* corundum (aluminum oxide), (Cl_{O}–Ca_{Al}) defect complex, charge +2, spin 1, about C1 symmetry, nucleus: Ca with 7 O at 2.09 to 2.84 Å and 1 Cl at 2.50 Å, part of the defect, 4.04 Å from the atom with the most spin: HSE06 (remark: the isotropic part lacks core polarization) principal ⁴³Ca hyperfine value (smallest in size) -8.62 MHz, principal ⁴³Ca hyperfine value (middle in size) -10.9 MHz, principal ⁴³Ca hyperfine value (largest in size) -15.2 MHz
* cubic yttria [Ia3̄], (Si_{Y}–Ca_{Y}) defect complex, charge -1, spin 1/2, on the Y site with 6 O at a mean 2.28 Å and the Y site with 6 O at a mean 2.28 Å, about C1 symmetry, nucleus: Ca with 6 O at 2.27 to 2.71 Å, part of the defect, 6.62 Å from the atom with the most spin: HSE06 (remark: this charge is never the stable one; the isotropic part lacks core polarization) principal ⁴³Ca hyperfine value (smallest in size) -0.35 MHz, principal ⁴³Ca hyperfine value (middle in size) -0.36 MHz, principal ⁴³Ca hyperfine value (largest in size) -0.41 MHz